Simulation summary

| Formula | Space group | Case | Theory | Remark | γ_surf [J/m^2] |
|---|---|---|---|---|---|
| Zr3Mn2Zn | P4/mmm | (110) surface, 9.0 Å film | SevenNet-l3i5 (machine-learned potential) | - | 1.29 |
| PdAgF4(001) slab | P21/c | film 11.2 angstroms in thickness | WC | doubtful: it includes the strain energy of another functional's geometry | 0.39 |